RhPdPt [No. 156] / DFT (r2SCAN) / ρλ along the worst axis 6.62 ×10⁻¹⁶ Ω m² / spin polarization of the current 1 %
Ag2Ge3Br8 [No. 12] / r2SCAN+rVV10 / volume 27.8 A^3/atom
Sr2NiAu [No. 38] / DFT (r2SCAN) / main component Vzz of the EFG tensor at Ni 1.79 ×10²¹ V/m² / nickel electric field gradient (EFG) asymmetry parameter 0.17 / modulus of the nickel nuclear quadrupole coupling e²Qq/h 7.00 MHz / position of the highest-frequency peak in the nickel NQR spectrum 3.52 MHz
Hf3Zr2As2 [No. 12] / DFT (r2SCAN) / ρλ along the worst axis 26.8 ×10⁻¹⁶ Ω m²